ordered W0.25Mo0.75S2 [Imm2], -1.5% uniaxial strain parallel to [100] / PBE+D3(BJ) / volume: 17 Å³/atom